First-principles data

Formula & Space group & Case & Functional & Remark & Result & measured \\
\hline
orthorhombic titanium yttrium aluminum oxide (TiYAl2O6) & Imm2, orthorhombic & - & HSE06 hybrid DFT & - & largest spin moment on one atom 0.718 μB & - \\
monoclinic Mn3Li3SbO8 & C2/m, monoclinic & (001) biaxial strain, ε = +1.2% & PBE+U & - & largest spin moment on one atom 4.489 μB & - \\
orthorhombic thallium cadmium vanadium fluoride (TlCdVF7) & Cmcm, orthorhombic & - & PBE+U & - & largest spin moment on one atom 1.010 μB & - \\
tetragonal Lu-Ni-In compound Lu12Ni2In3 & I4/mmm, tetragonal & - & DFT (PBE) & - & largest spin moment on one atom 0.000 μB & - \\
K2NiF4-type MnK2F4 & - & - & DFT (PBEsol) & - & largest spin moment on one atom 4.067 μB & ordered moment = 4.54 μB (K2NiF4 type, single crystal, for Mn, 4.2 K, neutron scattering) \\
cubic molybdenum indium selenide (Mo4InSe8) & F-43m, cubic & +3% [110] uniaxial strain, lateral dimensions fixed & DFT (PBE) & doubtful: the cells may differ in a second way, such as a distortion that only some of them made, so their differences needn't come from the stated change & largest spin moment on one atom 0.177 μB & - \\
rhombohedral copper cadmium manganese chloride (Cu2CdMnCl6) & R3, rhombohedral & - & DFT (PBE) & - & largest spin moment on one atom 4.300 μB & - \\
monoclinic copper zinc oxide (CuZn2O3) & Cm, monoclinic & - & DFT (PBEsol) & - & largest spin moment on one atom 0.201 μB & - \\
monoclinic manganese zinc aluminum telluride (MnZnAl4Te8) & C2, monoclinic & (001) biaxial strain, ε = +0.5% & DFT (PBEsol) & - & largest spin moment on one atom 4.097 μB; energy relative to the unstrained cell 0.244 meV/atom; mean in-plane stress, positive in tension 0.259 GPa & - \\
monoclinic rubidium potassium manganese oxide (RbK2MnO3) & C2/m, monoclinic & - & r2SCAN meta-GGA & - & largest spin moment on one atom 3.530 μB & - \\
tetragonal sodium europium hafnium fluoride (NaEuHf2F11) & I4/m, tetragonal & - & PBE+U & - & largest spin moment on one atom 6.740 μB & - \\
orthorhombic manganese aluminum silicide (Mn2Al3Si2) & Pnma, orthorhombic & - & DFT (PBE) & - & largest spin moment on one atom 1.550 μB & - \\
La12Ni6Cd & Im-3 & - & DFT (PBE) & - & largest spin moment on one atom 0.000 μB & - \\
rhombohedral lithium manganese bismuth oxide (Li2Mn3BiO8) & R-3m, rhombohedral & - & r2SCAN meta-GGA & - & largest spin moment on one atom 3.750 μB & - \\
monoclinic potassium cobalt iodide (K2CoI4) & P21/m, monoclinic & (001) biaxial strain, ε = -0.8% & DFT (PBEsol) & - & largest spin moment on one atom 2.220 μB; energy relative to the unstrained cell 0.240 meV/atom; mean in-plane stress, positive in tension -0.099 GPa & - \\
Sr3MnO5 & I4/mcm & - & r2SCAN meta-GGA & - & largest spin moment on one atom 2.640 μB & - \\